We ran ωB97M-V//ωB97X-D3(BJ) on gaseous Mo(allyl) (name: (allyl)molybdenum) and found that its ΔE_relax (cation, neutral geometry → cation geometry) is -0.60 eV.
We ran B2GP-PLYP-D3(BJ)//ωB97X-D3(BJ) on the gas-phase dissociative ionization e⁻ + ZrF3(NMe2) → ZrF2(NMe2)⁺ + F + 2 e⁻ (remark: not checked against measurements) and found that its Eth (thermochemical, 0 K) is 13.30 eV.
We ran ωB97M-V//ωB97X-D3(BJ) on the gas-phase dissociative electron attachment e⁻ + MoCp(allyl)(CO)2 → Mo(allyl)(CO)2⁻ + Cp (remark: not checked against measurements) and found that its Eth (thermochemical, 0 K) is 3.20 eV.
We ran optB88-vdW//rev-vdW-DF2 on SiH3SiH2 adsorbed on Cl-precovered Rh(111) with 6.0 Cl atoms per nm² (1.01 nm² cell) (remark: the same calculation in rev-vdW-DF2 missed its lab check on clean surfaces; a bond is so stretched that an adsorbate may be little more than its pieces; an adsorbed state may be short-lived) and found that its formation energy with SiH4(g) and H2(g) as reference states is -2.59 eV.
When the reaction Ru(chd)(CO)3 → Ru(chd)(CO)2* + CO* (Ru(chd)(CO)3 = tricarbonyl(1,3-cyclohexadiene)ruthenium) on pristine Cu(111) (0.88 nm² cell) is calculated with r²SCAN+rVV10 (remark: this method missed its lab check on barriers), the TS energy relative to separated reactants is -1.05 eV.
We ran PBEsol ΔSCF on r²SCAN+rVV10 geometries on an N atom (in C8H19HfN2; bonded to 2 C and Hf) of the adsorbed product of the step O-Hf(NEt2)3* → O-Hf(NEt2)(NEtCHMe)* + HNEt2 (earlier: Hf(NEt2)4 binds at O-H and loses NEt2 as HNEt2) on α-cristobalite SiO2(101) with 4.9 single silanols per nm² (coverage 0.61 per nm²) (remark: its lab check passed, but had no case like this; the product may have lower forms) and found that its N 1s core-electron binding energy (CEBE) from the adsorbate-free substrate's vacuum level on a scale anchored to one measured line is 402.57 eV.
We ran r2SCAN on a Zn atom (bonded to 4 O; 3.97 Å from the defect) at interstitial H (charge -1; as H on metal; nearest metals Zn at 1.5 Å, In at 2.0 Å, In at 3.3 Å, Zn at 3.6 Å and In at 3.7 Å) in amorphous In-Ga-Zn oxide (In:Ga:Zn = 1:1:2) (remark: such values missed their lab check; a learned potential made the glass; usually not the lowest form at this charge; includes a lasting rearrangement of the glass) and found that its ⁶⁷Zn quadrupolar coupling constant C_Q is -23.7 MHz and its EFG asymmetry parameter η is 0.28.
We ran CCSD(T)//PBE0-D3(BJ) on the gas-phase reaction SiF3(StBu) → SiF3(SH) + Me2C=CH2 (remark: not checked against measurements) and found that its Δ‡H at 298 K (one step) is 200.3 kJ mol⁻¹.
When a C atom (bonded to 2 H and 2 C) of gaseous trimethoxy(propyl)silane (Si(nPr)(OMe)3) (isolated molecule) is calculated with HSE06 ΔSCF on r²SCAN+rVV10 geometries, the vacuum-referenced C 1s core-level binding energy calibrated against one experimental peak is 290.60 eV and the C 1s binding energy shift relative to C bonded to 4 H in gas-phase CH4 is -0.24 eV.
When the gas-phase dissociative ionization e⁻ + RhH(PF3)4 → Rh(PF3)4⁺ + H + 2 e⁻ is calculated with PBE0-D3(BJ)//ωB97X-D3(BJ) (remark: not checked against measurements), the Eth (thermochemical, 0 K) is 9.98 eV.
We ran vdW-DF2 on Pt(MeCp)Me3 adsorbed on bare Pt(111) (coverage 0.94 per nm², intact) (remark: the same calculation in r2SCAN+rVV10 missed its lab check; partly dissociated, with a bond stretched by over 18%) and found that its binding energy to the surface (negative if bound) is -0.83 eV.
We ran HSE06 (relaxed in HSE06) on the Cl-for-O substitution in amorphous In-Ga oxide with 3 In to every 1 Ga (mean over sites, Fermi level at the conduction band minimum, against ½Cl2 and ½O2) (remark: a learned potential made the glass; not checked against measurements; the sites that gave a value needn't be typical; some sites trap no further electrons; some of its traps are shallow in r2SCAN, and may ionise in a larger cell) and found that its energy required to form the defect in charge state -1 is 3.73 eV.
When [MoOCl(OH)3(H2O)]- (solvent: water) (distorted octahedral, doublet) is calculated with B3LYP-D4/C-PCM with no outer waters, the Mo–Cl bond length is 2.460 Å, the Mo–O distance (terminal oxo) is 1.694 Å, the shortest Mo–O(hydroxide) distance is 1.959 Å, the maximum Mo–O bond length to a hydroxide ligand is 1.984 Å and the Mo–OH₂ distance is 2.606 Å.
We ran LAK on hexagonal rhenium diboride (remark: not checked against measurements) and found that its resistivity–mean free path product for transport along a, constant-λ approximation is 17.8 ×10⁻¹⁶ Ω m², its resistivity–mean free path product for transport along c, constant-λ approximation is 6.28 ×10⁻¹⁶ Ω m² and its direction-averaged ρ₀λ product (constant mean free path approximation) is 11.0 ×10⁻¹⁶ Ω m².
We ran ωB97M-V/C-PCM//B3LYP-D4 on the aqueous cleavage of the Al-O bond of Al(OH)F(H2O)-OAl(OH)2(H2O) (a cluster model of Al2O3) by water (3 further explicit waters, in pure water, hydrolysis) (remark: this method missed its lab check; the change with temperature is unreliable; the metal has fewer neighbors than in many solids, so may react far more easily than its film; the metal may hold too few waters; ωB97M-V's barriers on metals are below measured ones; forms with a further bridge, which can be much lower, were left out) and found that its base-10 logarithm of the per-bond Eyring rate (s⁻¹) in neat water at 80 °C is 7.3 and its base-10 logarithm of the per-bond Eyring rate (s⁻¹) in neat water at 160 °C is 8.3.
When a vacancy–Mg defect pair (V_O–Mg_Hf) in hafnium zirconate (Pc) (polar orthorhombic phase, Hf and Zr in alternate (001) planes, charge 0, on the O site with 2 Hf at 2.04 to 2.13 Å and 1 Zr at 2.17 Å, atom: Hf with 6 O at 2.00 to 2.23 Å, 2.4 Å from the defect) is calculated with r2SCAN, the ground-state Bader charge of Hf is 2.60 e and the Hf Bader charge variation ΔQ with respect to the perfect lattice is -0.06 e.
We ran r2SCAN on P at the coincidence interface of Rh(111) with Ti-terminated TiN(111) (one solute atom per 1.00 nm², matched at 16:13 surface cells, rotated by 13.9°, TiN strained by -0.4% and -0.4%) (remark: not checked against measurements; an idealized interface, with no sites tried inside the TiN; the conductor would break within itself first) and found that its ΔE_seg (free surface) for a solute moving from a bulk Rh substitutional site onto the TiN fracture surface, negative if bound is -1.82 eV.
When an In atom (neighbours O at 2.09, 2.16, 2.17, 2.24 and 2.33 Å; H at 1.88 Å; nearest metal Ga at 3.07 Å; 1.88 Å from the defect) at interstitial H (charge -1; as H on metal; nearest metals In at 1.9 Å, In at 1.9 Å, In at 2.9 Å, Zn at 3.3 Å and Ga at 3.4 Å) in In-Ga-Zn oxide (amorphous, 2:1:1 metal atomic ratio) is calculated with LAK on r²SCAN geometries (remark: such values missed their lab check, which had only other elements; a learned potential made the glass; usually not the lowest form at this charge), the quadrupole coupling constant C_Q of ¹¹⁵In is -149 MHz and the EFG asymmetry parameter η is 0.12.
When the reaction Mo(C6H6)2 → C12H11Mo* + H* (by C-H scission) at a full inhibitor layer of aniline (bound by aniline → C6H6N* + ½ H2; 2.6 per nm²) on pristine Mo(110) (1.54 nm² cell) is calculated with rev-vdW-DF2//r²SCAN+rVV10 (remark: not checked against measurements; a structure isn't fully relaxed; the inhibitors move aside, over an unknown barrier), the energy of the adsorbed products relative to the separated reactants is 1.19 eV.
When interstitial O in CuAl2 (I4/mcm) (most stable site, O next to 4 Al, O taken from H2O with release of H2) is calculated with RPBE on rescaled r²SCAN geometries (remark: not checked against measurements), the solution energy without ZPE correction is -0.90 eV and the solution energy including r2SCAN zero-point energy is -1.11 eV.
We ran dielectric-dependent range-separated hybrid r²SCAN on hydrogen atom replacing selenium in a free-standing 1T-PtSe2 monolayer and found that its stable defect charge q (EF = midgap) is 0.00 e, its maximum stable charge state is 1 e and its q_min (stable charge states) is -1 e.
We ran HSE06 on Sn on In's site next to Zn on Ga's site in InGaZnO4 (P2/m) (Ga and Zn ordered in rows, charge +1, spin 1/2, on the In site with 6 O at a mean 2.19 Å, about Cs symmetry) and found that its net unpaired spin on all gallium atoms combined is -0.01 electrons, its net unpaired spin on all indium atoms combined is 0.00 electrons, its net unpaired spin on all oxygen atoms combined is 1.00 electrons, its net unpaired spin on all tin atoms combined is 0.00 electrons and its net unpaired spin on all zinc atoms combined is 0.01 electrons.
We ran PBEsol on 4-atom Ti cluster on the Ru(0001) surface (lowest form found, unreacted with the surface) (remark: the same calculation in r2SCAN+rVV10 missed its lab check) and found that its per-atom dissociation energy of the supported cluster into isolated adatoms is -0.11 eV, its E_detach (one atom to an isolated adatom) is -0.30 eV, its energy per atom relative to the bulk metal is -0.80 eV, its mean adsorption energy per atom relative to free atoms (positive = exothermic) is 6.63 eV and its E_frag (2 + 2 atoms, fragments adsorbed) is -0.19 eV.
When an O atom (bonded to 3 Ga; 3.00 Å from the defect) at an O vacancy holding two H (charge +2; as one H on metal and a hydroxyl; the missing O was bonded to 1 In, 2 Ga and 1 Zn; nearest metals Zn at 1.8 Å, In at 2.0 Å, Ga at 2.4 Å, Ga at 2.8 Å and Ga at 3.2 Å) in In-Ga-Zn oxide (amorphous, 1:2:1 metal atomic ratio) is calculated with LAK on r²SCAN geometries (remark: such values missed their lab check; a learned potential made the glass; includes a lasting rearrangement of the glass), the ¹⁷O QCC (C_Q) is 4.08 MHz.
When a N–Al defect pair (N_O–Al_Hf) in m-hafnium(IV) oxide (charge +3, spin 1/2, on the O site with 3 Hf at a mean 2.08 Å, about C1 symmetry, nucleus: O with 1 N at 1.30 Å and 2 Hf at 2.16 to 2.38 Å, 1.3 Å from the atom with the most spin) is calculated with DD-PBE0 on HSE06 geometries, the Fermi contact hyperfine coupling a_iso of ¹⁷O is -23.1 MHz, the ¹⁷O anisotropic hfi parameter (A∥ − a)/2 is -42.3 MHz, the e²qQ/h for ¹⁷O is -11.6 MHz and the atomic spin population (Voronoi partitioning) is 0.236 electrons.
We ran rev-vdW-DF2 on adsorbed CH3NC(CH3)NC on Ir(111) and found that its sum of net atomic Bader charges over the adsorbate is -0.39 e, its work-function difference between the surface with and without the adsorbate, one adsorbate per 1.03 nm² is -1.11 eV and its highest unscaled harmonic adsorbate frequency ω_max is 3068 1/cm.
When the gas-phase dissociation ZrHCl2 → ZrCl2 + H is calculated with PBE0-D3(BJ)//ωB97X-D3(BJ) (remark: not checked against measurements), the dissociation energy at 0 K is 2.95 eV.
When Bi substituting for As at an intrinsic stacking fault (ISF) on (111) in indium monoarsenide (F-43m) (charge 0) is calculated with r²SCAN (VASP), the relaxation volume at a bulk-like site far from the fault plane is 16.5 Å³.
When a surface Co atom (bonded to 9 Co, and to 2 C of the adsorbate; 0.1 Å above the adsorbate-free surface's top heavy atom; one of 2 alike) beside reacted PhSH (split into C6H5S (on Co) and H (on Co)) on bare Co(0001) surface (coverage 1.19 per nm²) is calculated with PBEsol ΔSCF on r²SCAN+rVV10 geometries (remark: its lab check passed, but had no case like this; other products may be lower; about the mean of a spin-split line), the Co 2p3/2 binding energy shift relative to the substrate peak is -0.12 eV.
When the gas-phase release of a singly charged hydrogen cation from GeH2F⁺ to form GeHF is calculated with ωB97M-V//ωB97X-D3(BJ) (remark: not checked against measurements), the ΔE of dissociation at 0 K is 7.01 eV.
When the reaction Mo(PhEt)2 → C16H19Mo* + H* (by C-H scission; Mo(PhEt)2 = bis(ethylbenzene)molybdenum) on pristine W(110) (1.13 nm² cell, gas at 10 Pa) is calculated with transition-state theory on r²SCAN+rVV10 (remark: this method missed its lab check on sticking probabilities; a lower, reacted state exists; crowded by its periodic images; the adsorbed molecule has a nearly broken bond), the Arrhenius activation energy of the surface reaction starting from the adsorbed state at 250 °C is 0.59 eV, the log10(A / s⁻¹) for the reaction from the adsorbed state at 250 °C is 11.2 and the base-10 logarithm of the unimolecular rate constant from the adsorbed state in s⁻¹ at 250 °C is 5.5.
When Ge diffusion along the Σ9 (221)[1-10] symmetric tilt grain boundary in fcc Au is calculated with r2SCAN (remark: this method missed its lab check), the Ea along [1-10], with any defect formation energy included is 0.49 eV and the Ea along [11-4], with any defect formation energy included is 0.64 eV.